DFT results

SevenNet-l3i5 (machine-learned potential) gives GeZnSi2O6 in R3, rhombohedral (remark: doubtful: it relaxed to a cell whose proportions differ from the given one's by over 8%) a stiffness matrix element C44 of 1.10 GPa and a νH of 0.267.
PET-OMat-S (machine-learned potential) predicts that AlZrC2 in P4/mmm, tetragonal has a stiffness matrix element C44 of 94.50 GPa, a νH of 0.251, a longitudinal wave velocity of the polycrystalline aggregate of 8.050 km/s, a vt (polycrystal) of 4.639 km/s and a ΘD (elastic) of 674.8 K.
GGA-PBE predicts that cinnabar-type CdTe has a stiffness matrix element C44 of 16.61 GPa, a νH of 0.325, a longitudinal wave velocity of the polycrystalline aggregate of 3.106 km/s, a vt (polycrystal) of 1.582 km/s and a ΘD (elastic) of 165.8 K. As measured, CdTe (cubic, F-43m) has a Debye temperature of 160 K. As measured, CdTe (zincblende, F-43m) has a Poisson's ratio of 0.41, a longitudinal speed of sound of 3.4 km/s (300 K) and a transverse speed of sound of 1.7 km/s (300 K).
PET-OMAD-S (machine-learned potential) gives KAg4In6 in P-6m2 a stiffness matrix element C44 of 21.50 GPa, a νH of 0.332, a longitudinal wave velocity of the polycrystalline aggregate of 3.209 km/s, a vt (polycrystal) of 1.609 km/s and a ΘD (elastic) of 188.6 K.
PET-OMAD-S (machine-learned potential) gives AlGa2PAs2 in I-4m2, tetragonal a stiffness matrix element C44 of 48.26 GPa, a νH of 0.272, an empirically predicted hardness HV of 5.619 GPa, a longitudinal wave velocity of the polycrystalline aggregate of 5.202 km/s, a vt (polycrystal) of 2.911 km/s and a ΘD (elastic) of 344.9 K.
CHGNet 0.3.0 (machine-learned potential) predicts that NiMgTi2O6 in R3 has a stiffness matrix element C44 of 52.82 GPa, a νH of 0.323, a longitudinal wave velocity of the polycrystalline aggregate of 7.106 km/s, a vt (polycrystal) of 3.637 km/s and a ΘD (elastic) of 555.0 K.
PET-MAD-S 1.6 (machine-learned potential) predicts that ordered RuSn0.75Si0.25 in R3, rhombohedral has a stiffness matrix element C44 of 56.69 GPa.
PET-OMat-S (machine-learned potential) predicts that ZnNi in P4/mmm, tetragonal (using the PdZn cell parameters) has a stiffness matrix element C44 of 48.80 GPa, a νH of 0.245, a longitudinal wave velocity of the polycrystalline aggregate of 3.429 km/s, a vt (polycrystal) of 1.993 km/s and a ΘD (elastic) of 270.3 K.
SevenNet-l3i5 (machine-learned potential) predicts that MgIn2GeO6 in R3 has a stiffness matrix element C44 of 65.52 GPa, a νH of 0.285, a longitudinal wave velocity of the polycrystalline aggregate of 6.266 km/s, a vt (polycrystal) of 3.438 km/s and a ΘD (elastic) of 505.4 K.
SevenNet-l3i5 (machine-learned potential) predicts that AgTa4 in I4/mmm, tetragonal (remark: doubtful: it relaxed to a cell whose proportions differ from the given one's by over 8%) has a stiffness matrix element C44 of 59.90 GPa.
PET-MAD-S 1.6 (machine-learned potential) predicts that ordered Cd0.5Zn0.5Cl2 in I-4, tetragonal has a stiffness matrix element C44 of 7.46 GPa.
PET-OMAD-S (machine-learned potential) gives Mo2HfN3 in P-3m1, trigonal a stiffness matrix element C44 of 162.7 GPa, a νH of 0.339, a longitudinal wave velocity of the polycrystalline aggregate of 6.547 km/s, a vt (polycrystal) of 3.234 km/s and a ΘD (elastic) of 495.7 K.
r²SCAN gives fcc Ca in Fm-3m, cubic a stiffness matrix element C44 of 16.76 GPa, a νH of 0.287, a longitudinal wave velocity of the polycrystalline aggregate of 4.435 km/s, a vt (polycrystal) of 2.424 km/s and a ΘD (elastic) of 229.3 K. As measured, it has a C44 of 14 GPa (single crystal), a Poisson's ratio of 0.305, a longitudinal speed of sound of 4180 m/s (fcc (A1), 348 K), a transverse speed of sound of 2210 m/s (α (Cu type, fcc)) and a Debye temperature of 230 K (fcc).
PET-MAD-S 1.6+D3(BJ) (machine-learned potential) gives InScN2 in R3m a stiffness matrix element C44 of 38.11 GPa, a νH of 0.345, a longitudinal wave velocity of the polycrystalline aggregate of 6.222 km/s, a vt (polycrystal) of 3.027 km/s and a ΘD (elastic) of 411.2 K.
PET-OMAD-S (machine-learned potential) predicts that HfSiC2 in P63mc, hexagonal has a stiffness matrix element C44 of 33.44 GPa.
MACE-MPA-0 (machine-learned potential) gives AlCuAg2 in P3m1, trigonal a stiffness matrix element C44 of 33.45 GPa, a νH of 0.342, a longitudinal wave velocity of the polycrystalline aggregate of 4.070 km/s, a vt (polycrystal) of 1.996 km/s and a ΘD (elastic) of 265.1 K.